Simulation summary

When the ($\mathrm{Mg_{Ga}}$ + $\mathrm{Be_{Ga}}$) complex in wurtzite GaN (total spin moment of 0 μB in the 0 charge state and 1 μB in the -1 charge state) is calculated with DD-r²SCAN (remark: one charge is never the lowest (negative U); the spin is unsure; one vibration describes it poorly; such values missed their lab check), the effective vibrational energy ħΩ of the charge 0 state along the 0/-1 configuration coordinate is 49 meV, the Huang–Rhys S of the final charge state -1 after a vertical transition at the geometry of charge state 0 is 62 and the effective vibrational energy ħΩ of the charge -1 state along the 0/-1 configuration coordinate is 55 meV. We ran ωB97X-D3(BJ) on the gas-phase protonolysis TS for TiF$_4$ + CH$_3$SH → Ti(CH$_3$S)F$_3$ + HF (singlet-state reaction) and found that its Ti-F distance (breaking bond) is 2.08 Å, its Mayer bond index of the breaking Ti···F bond is 0.44, its H-S distance (breaking bond) is 1.63 Å, its Mayer bond index of the breaking H···S bond is 0.49, its length of the developing titanium–sulfur bond is 2.44 Å and its Mayer bond order of the forming Ti-S bond is 0.81. We ran r²SCAN on the recoil ejection of F from the surface of Si(111), with one H on each top Si atom, then modified (added HF: 3.5 per nm²) (kick along the outward normal to the F atom, which has 1 F-Si bond to the surface and lies 0.28 Å below the highest atom, 1.15 nm² cell at 0 K) and found that its d(F–Si) for the bond to the surface before the kick is 1.59 Å and its atoms-in-molecules (AIM) charge on the kicked F before the impulse is -0.84 e. We ran HSE06 on interstitial Na in Al7BN8 in Cm (an ordered alloy) (remark: this charge state isn't settled) and found that its shortest Na–N bond length, q = -3 is 2.03 Å. When the ($\mathrm{N_{O}}$ + $\mathrm{F_{O}}$) complex in cubic Y$_2$O$_3$ in No. 206 (charge -1, spin 1/2, about C1 symmetry, nucleus: Y with 5 O at 2.23 to 2.36 Å and 1 F at 2.32 Å, with the most spin) is calculated with PBEsol on HSE06 geometries (remark: hardly checked against measurements for such a metal; this charge is never the stable one; the orbital term is left out, and may be large; the isotropic part lacks core polarization), the ⁸⁹Y Fermi contact coupling a$_{iso}$ is -35.1 MHz and the anisotropic ⁸⁹Y hyperfine parameter b (A∥ = a + 2b) is -2.87 MHz. We ran r²SCAN on HSE06 geometries on the ($\mathrm{F_{O}}$ + $\mathrm{Ca_{Al}}$) complex in alpha-Al$_2$O$_3$ in No. 167 (charge +1, spin 1/2, about C1 symmetry, nucleus: Al with 6 O at 1.83 to 1.98 Å, 3.28 Å from the atom with the most spin) (remark: the isotropic part lacks core polarization) and found that its a$_{iso}$(²⁷Al) is -11.2 MHz and its axial part b of the aluminum-27 hyperfine interaction (A∥ = A$_{iso}$ + 2b) is 0.80 MHz. We ran r²SCAN+rVV10//rev-vdW-DF2 on N$_2$ adsorbed on the Mo(110) surface precovered with 3.6 × 10^14 PF$_3$/cm² (lateral cell area: 1.12 nm²) (remark: the same calculation in rev-vdW-DF2 missed its lab check on clean surfaces) and found that its adsorption energy ΔE$_{ads}$ (exothermic negative) is -1.66 eV and its change in E$_{ads}$ with respect to the pristine surface (positive = less strongly bound) is 0.14 eV. We ran PBE0-D3(BJ)//ωB97X-D3(BJ) on the abstraction AlH(CH$_3$)$_2$(g) + F(g) → Al(CH$_3$)$_2$(g) + HF(g) and found that its ΔH of reaction at 298 K is -212.6 kJ mol⁻¹. When Ti on Si's site next to interstitial N in 4H-SiC in P63mc (4H polytype, charge 0, spin 1/2, on the quasi-cubic site of Si, about Cs symmetry, nucleus: Si with 4 C at 1.85 to 1.89 Å, 2.65 Å from the atom with the most spin, mean of 2 alike) is calculated with PBEsol on HSE06 geometries (remark: the isotropic part lacks core polarization), the Si-29 contact hyperfine constant is -86.1 MHz and the axial component b of the ²⁹Si hyperfine tensor (A∥ = a + 2b) is -13.1 MHz. We ran LC-ωPBE-D3(BJ)/SMD//B3LYP-D4 on the solution-phase reaction S(O)$_2$(OH)(OOH) + Ge(OH)(SiH$_3$)$_3$ → H$_2$SO$_4$ + Ge(OH)(SiH$_3$)$_2$(OSiH$_3$) (solvent: water) (in pure water, 1 M undissociated molecules, continuum solvation only) (remark: checked against only a few measurements) and found that its Gibbs free energy change for the reaction at 25 °C is -458.7 kJ mol⁻¹. When an O atom (bonded to 1 In and 1 Ga; 2.41 Å from the defect) at interstitial H (charge +1; as a hydroxyl; nearest metals In at 2.5 Å, Ga at 2.6 Å, In at 2.7 Å, In at 2.7 Å and In at 2.7 Å) in amorphous In-Ga-Zn oxide (In:Ga:Zn = 3:1:1) is calculated with r²SCAN (remark: not checked against measurements; a learned potential made the glass; without the cell's charged background, about 0.2 eV higher per unit of positive charge; with the core hole its sign may differ), the initial-state chemical shift of the O 1s binding energy from its mean in the defect-free film is -0.60 eV and the ΔE$_B$(O 1s, initial state) with respect to the same site in the defect-free cell is 0.17 eV. When the reaction RuCl2(CO)3* → RuCl2(CO)2* + CO* on Ru/Si-terminated CsCl-type RuSi(110) precovered with 6.2 CH3 per nm² (lateral cell area: 0.97 nm²) is calculated with harmonic transition-state theory on optB88-vdW//rev-vdW-DF2 (remark: the same calculation in rev-vdW-DF2 missed its lab check on clean surfaces' barriers; the surface itself rearranges; the layer rearranges into a higher form than its reference, and a lower one may exist; an adsorbed state may be short-lived; may be too fast, as any rise to the separated fragments isn't counted), the log10(k$_f$/s⁻¹) at 200 °C is 6.5, the log10(k$_f$/s⁻¹) at 300 °C is 7.6 and the log10(k$_f$/s⁻¹) at 400 °C is 8.4. When the removal of one surface atom as TiBr4(g) on tetragonal SrTiO$_3$(001) with a TiO$_2$ top layer, originally bare, after O-to-Br substitution of 2.5 O per nm² at 2 Br per replaced O (A = 1.21 nm² per surface cell) is calculated with HSE06//r²SCAN+rVV10 (remark: not checked against measurements; a rebuilt layer, which a real surface needn't reach; an upper bound), the energy cost of removal at the easiest site found, with any ligands abstracted from the surface is 3.93 eV. When a $\mathrm{Ru_{Ge}}$ center in ordered GeSe$_{0.25}$S$_{0.75}$ in No. 2 (ordered alloy, Wyckoff position 2i, CN = 3 (S), d$_{avg}$ = 2.44 Å, Δμ = 0 relative to the pure elements) is calculated with HSE06 (remark: a hybrid suits this metal reservoir poorly; not checked against measurements), the defect formation energy E^f for a mid-gap Fermi level is 0.06 eV, the thermodynamically stable charge state at E$_F$ = E$_{VBM}$ + E$_g$/2 is 0.00 e, the defect formation energy at the valence band maximum (q = 0) is 0.06 eV, the defect formation energy at the valence band maximum (q = -1) is 1.22 eV and the defect formation energy at the valence band maximum (q = -2) is 2.53 eV. We ran r²SCAN on fcc Ir symmetric tilt Σ5 (310)/[001] GB with Ge solute (one solute per 0.94 nm² of boundary area) (remark: not checked against measurements) and found that its E(solute at its as-cleaved free-surface site) − E(solute on a substitutional site in bulk Ir) is -1.47 eV. We ran PW6B95-D3(BJ)//ωB97X-D3(BJ) on gaseous RuO(CH3O)F3 and found that its spin-splitting energy E(S = 1) − E(S = 0) is 26.8 kJ mol⁻¹. We ran ωB97M-V//ωB97X-D3(BJ) on the exchange reaction Ti(CH$_3$)Cl$_3$(g) + AlI$_3$(g) → TiCl$_3$I(g) + Al(CH$_3$)I$_2$(g) (remark: not checked against measurements) and found that its ΔH of reaction at 298 K is -5.2 kJ mol⁻¹, its ΔG of reaction at 100 °C and 1 bar is -12.1 kJ mol⁻¹, its ΔG of reaction at 200 °C and 1 bar is -13.4 kJ mol⁻¹, its ΔG of reaction at 300 °C and 1 bar is -14.7 kJ mol⁻¹ and its ΔG of reaction at 400 °C and 1 bar is -15.8 kJ mol⁻¹. We ran HSE06//r²SCAN+rVV10 on the removal of one surface atom as H2O(g) on fluorinated anatase TiO2(101), with 5.2 terminal F and 5.2 bridging F per nm², after adsorbing 1.7 HF per nm² (A = 1.16 nm² per surface cell) (remark: not checked against measurements; a rebuilt layer, which a real surface needn't reach; an upper bound) and found that its energy cost of removal at the easiest site found, with any ligands abstracted from the surface is 0.75 eV. When near-interface H interstitial in Si$_2$N$_2$O/Si(001) (on the a-Si$_2$N$_2$O side, 4.5 Å from interface 2, bonds to N: 1 at charge +1, 1 at charge -1) is calculated with HISS (remark: one site in one model; its rebonding leaves an atom further out short of a bond; the H stays a proton, with its electrons on the stack's own atoms; its depth differs with its charge; the same calculation in HSE06 missed its lab check), the effective Hubbard correlation energy U of the defect at charge 0 is -4.74 eV. When a $\mathrm{Cr_{Si}}$ center in zinc blende Si$_{0.5}$Ge$_{0.5}$ (an ordered alloy, charge 0, spin 1, about Td symmetry, nucleus: Si with 4 Ge at 2.40 Å, 5.53 Å from the atom with the most spin, mean of 6 alike) is calculated with PBEsol on HSE06 geometries (remark: may be spin-contaminated; the isotropic part lacks core polarization), the Si-29 contact hyperfine constant is -0.28 MHz and the axial component b of the ²⁹Si hyperfine tensor (A∥ = a + 2b) is -0.15 MHz. We ran LC-ωPBE-D3(BJ)/SMD//B3LYP-D4 on HF etching of the Sn-O bond of the Sn(OH)$_3$-OGa(OH)$_2$(H$_2$O) cluster (model of an In, Ga, Zn or Sn oxide, e.g. IGZO or ITO) in water (explicit solvation by 3 further H2O, 1 mol dm⁻³ etchant, mechanism in which the metal first coordinates the new ligand) (remark: this method missed its lab check; the metal has fewer neighbors than in many solids, so may react far more easily than its film; the metal may hold too few waters; ωB97M-V's barriers on metals are below measured ones; forms with a further bridge, which can be much lower, were left out) and found that its ΔG‡(25 °C, largest rise from reactants or any earlier minimum) is 50.1 kJ mol⁻¹ and its log10 of the per-bond transition state theory rate in s⁻¹ at 25 °C in 1 M etchant is 4.0. We ran r²SCAN on S on Ge's site next to interstitial O in diamond-cubic Ge in Fd-3m (in its lowest form at each charge) and found that its relaxation volume in charge state 0 is 16.3 Å3, its lowest (most negative or least positive) strain derivative of the formation energy among defect orientations, (001) biaxial tension, q = 0 is -103 meV/%, its biaxial strain coefficient of the defect formation energy ((001) plane, tensile positive), highest value over all orientations, charge state 0 is -86 meV/%, its strain derivative of the defect formation energy for uniaxial stress along [110] (tensile strain positive), charge state 0, minimum over defect orientations is -139 meV/% and its rate of change of the formation energy with uniaxial-stress tensile strain along [110], q = 0, highest value over orientations is 38 meV/%. When the oxidative addition reaction IrCl3 + CH3OH → IrH(CH3O)Cl3 in the gas phase is calculated with CCSD(T)//ωB97X-D3(BJ) (remark: the same calculation in ωB97M-V missed its lab check on activation energies; strong spin-orbit coupling is left out; its basis overbinds saddles with such heavy atoms, so the barrier is probably too low), the H(TS) − H(separated reactants) at 298 K on the triplet (S = 1) surface is 44.2 kJ mol⁻¹. We ran r²SCAN+rVV10 on the band of the antisymmetric deformation of CH3 bonded to In (4 modes per cell) at the reacting site after the step O-H* + InMe3 → O-InMe2* + CH4 on hydroxylated m-HfO$_2$($\bar{1}$11) (2.3 terminal OH and 2.3 μ-OH per nm²) (A$_{cell}$ = 1.3 nm²) (remark: not checked against measurements; noisy force constants; the product may have lower forms) and found that its IR band intensity per simulation cell (electric field along the surface normal) is 1.0 km/mol.